* Pb3STe2 (100) (space group I4/mmm), 11.1 Å thick film: r2SCANh (remark: doubtful: the step to a band edge, which was taken from another method's bands, may not hold here) calculated band gap 0.53 eV
* BaSrPI (11-20) (space group R3m), 6.9 Å thick film: GGA-PBEsol electron affinity χ 2.34 eV
* GeSSe (space group P3m1), isolated sheet, 1 monolayer: PBE+D3(BJ) (remark: doubtful) electron affinity χ 5.48 eV
* bcc tantalum metal (111), 22.0 Å thick film: GGA-PBE calculated band gap 0.00 eV; vs measured: bulk Ta (Im-3m): band gap = 0 eV (a metal, no gap)